Computed values

DFT (r2SCAN) run on PdCrSnO6 (palladium chromium tin oxide) (P4_2nm, #102), at T = 600 K finished: 50% thermal conductivity accumulation frequency = 91 cm^-1, 90% thermal conductivity accumulation frequency = 212 cm^-1
PBEsol + spin-orbit coupling run on TiP-type HfP (P6_3/mmc, #194) finished: a-axis plasma energy = 3.2 eV, Drude plasma energy ħω_p in the c direction = 2.3 eV
r2SCAN+U run on MgNi2IrO6 (magnesium nickel iridium oxide) (R3, #146) finished: Mg-projected ⟨ωph⟩ = 316 cm^-1, Ni-projected ⟨ωph⟩ = 234 cm^-1, Ir-projected ⟨ωph⟩ = 203 cm^-1, O-projected ⟨ωph⟩ = 461 cm^-1
DFT (r2SCAN) run on Ru2Al3 (I4/mmm), at 300 K (remark: metallic, and in good metals electrons carry most of the heat; the lattice part leaves out scattering by electrons, so may be too high) finished: electronic part of the thermal conductivity at 300 K derived from the electrical resistivity via the W–F law = 87 W/m-K, κ_lat (a axis) = 20 W/m-K, lattice thermal conductivity κl in the b direction = 20 W/m-K, lattice thermal conductivity along [001] = 9.9 W/m-K
DFT (r2SCAN) run on ZnSeO3 (Pbca, #61) finished: root-mean-square displacement of oxygen atoms along a at 298 K = 0.097 angstrom, r.m.s. amplitude of vibration of oxygen parallel to the b axis at 298 K = 0.100 angstrom, √⟨u_c²⟩ of O at 298 K = 0.129 angstrom
DFT (r2SCAN) run on GaSbO4 (Cmmm), at 600 K finished: median vg (heat carriers, highest-κ direction) = 3.7 km/s, median phonon scattering time for heat-carrying modes in the direction of best heat conduction = 4.2 ps
r2SCAN + spin-orbit coupling run on ThAl4C4 (I4/m) (remark: The undoped crystal's own electrons and holes change the coefficient by 10 μV/K or more up to 10¹⁹ per cm³ at 300 K, up to 10²⁰ at 600 K and up to 10²⁰ at 900 K, and the second set's often at heavier doping and lower temperature too. Those values, of which some even have their sign reversed, hang on the gap, and on giving electrons and holes the same relaxation time. r2SCAN usually makes a gap too narrow. HSE06 gives these bands a gap of 0.35 eV) finished: S_undoped(300 K) with DOS scattering = -69 μV K⁻¹, S_undoped(600 K) with DOS scattering = -120 μV K⁻¹, S_undoped(900 K) with DOS scattering = -130 μV K⁻¹
DFT (PBEsol) run on Zr2Ni3P3 (zirconium nickel phosphide) (Pnma, #62) finished: ħω_p = 2.3 eV, RMS Fermi speed = 0.23 ×10⁶ m/s, D(EF) including both spins = 0.51 per eV per atom, electron–phonon coupling constant λ = 0.35, transport electron-phonon coupling constant = 0.36, phonon energy at which the cumulative transport electron-phonon coupling reaches half its total = 20 meV
DFT (r2SCAN) run on HfZrO4 (hafnium zirconium oxide) (I4_1md, #109), at T = 300 K finished: median mean free path of heat carriers = 44 nm, median group velocity of heat-carrying phonons = 3.4 km/s, κ-weighted median phonon relaxation time = 11 ps
r2SCAN + spin-orbit coupling run on Ba(PF6)2 (P-4m2, #115), electrons finished: S at carrier concentration 1e+18 cm⁻³ and T = 300 K = -438 μV K⁻¹, S at carrier concentration 1e+19 cm⁻³ and T = 300 K = -245 μV K⁻¹, S at carrier concentration 1e+20 cm⁻³ and T = 300 K = -87 μV K⁻¹
r2SCAN+rVV10 run on C2H8Li2N8O8 (C2/c, #15) finished: constant-volume specific heat (Cv, 298 K) = 1.24 J g⁻¹ K⁻¹
DFT (r2SCAN) run on BaSrSiO4 (P2_12_12_1, #19) finished: root-mean-square displacement of silicon atoms along a at 298 K = 0.069 angstrom, r.m.s. amplitude of vibration of silicon parallel to the b axis at 298 K = 0.068 angstrom, √⟨u_c²⟩ of Si at 298 K = 0.068 angstrom, root-mean-square displacement of oxygen atoms along a at 298 K = 0.102 angstrom, r.m.s. amplitude of vibration of oxygen parallel to the b axis at 298 K = 0.099 angstrom, √⟨u_c²⟩ of O at 298 K = 0.101 angstrom